Calculated properties

formula, space group, system, functional, formation energy [eV/atom]
Ag5Cu, P4/mmm, -, r²SCAN, 0.04
Y2O5Se, P21/c, -, r²SCAN, -2.79
RuZrSi, P-62m, -, r²SCAN, -0.99
Zr23AuN12, Pmm2, without spin polarization, r²SCAN, -1.29
Pd9Ta2Zr, I4/mmm, -, r²SCAN, -0.59
IrSc32Sb31, Im-3m, -, r²SCAN, -0.66
BaTeO3, P21/m, -, HSE06+D3, -2.04
Sc2CuKSe4, Cmcm, -, r2SCAN+rVV10, -1.59
GaLuO3, P63cm, -, r²SCAN, -2.99
Ga2SrO4, P21/c, -, r²SCAN, -2.46
Ga2Sr3, C2/c, -, r2SCAN+rVV10, -0.39
MgZn3S4, I-42m, -, r²SCAN, -1.14
SmNa3Br6, R3, -, r2SCAN+rVV10, -1.92
MgTiN2, Pnma, -, r²SCAN, -1.53
AlGaCu2Se4, I-4, -, r²SCAN, -0.66
Pt3Tb2Ge5, Cmc21, -, r2SCAN+rVV10, -0.84
Cr3V3Ge2, R32, -, r²SCAN, -0.21
Al2Co3Si3O12 garnet, -, -, r2SCAN+U, -2.64
PuRhBi, Pnma, -, r2SCAN+rVV10, -0.62
Y15FeO16(O2)8, Cm, -, PBE0, -2.96
AlInLi2Te4, I-4, -, r2SCAN+rVV10, -0.79
anti-Ruddlesden-Popper Ca4Sb2O, I4/mmm, -, r²SCAN, -1.86
Fe17Mn12, I-43m, -, r²SCAN, 0.18
ZnSnB2O6, R-3, -, r²SCAN, -2.20
L10 CdPd, -, -, r²SCAN, -0.46
La27WPt17, P1, -, r²SCAN, -0.95
ZnCuF5, P21/c, -, r²SCAN, -2.02
Sr3PaO6, R-3, -, r²SCAN, -3.22
Bi2BaO4, C2/m, -, HSEsol, -1.72
TiZrPb2O6, I4mm, -, r2SCANh, -2.62
Al7Ti3, I41/amd, -, r²SCAN, -0.44
Ga16Ir7Ti6, Fm-3m, -, r²SCAN, -0.55